Simulation summary

formula & symmetry & system & theory & result \\
\hline
CdCl2 & - & sheet & DFT (LDA) & formation energy -1.22 eV atom⁻¹ \\
HfWS4 & Cmmm, No. 65 & pressure: 1 GPa & DFT (PBE) & lattice constant a 8.555 angstrom; b lattice parameter 8.445 angstrom; cell length c 3.408 angstrom; ρ 6.617 g/cm^3; average nearest-neighbor distance ⟨dNN⟩ 2.420 angstrom; average distance from the W site to its 6 nearest neighbors 2.408 angstrom \\